Computed values

Al on Si's site near the interface of nitrided SiO2 on 4H-SiC(11-20), 2.1 Å into the 4H-SiC from interface 1 | HSE06 hybrid DFT (remark: one site in one model; this method missed its lab check) | ε(0/-1) − E<sub>VBM</sub>, 4H-SiC 0.27 eV